First-principles data

Compound; Theory; Remark; Reaction enthalpy at 298 K [kJ/mol]
gas-phase silylation SiH2Cl2 + SiH2Cl2 → SiH2ClSiHCl2 + HCl; PBE0-D3(BJ)//ωB97X-D3(BJ); not checked against measurements; 88.2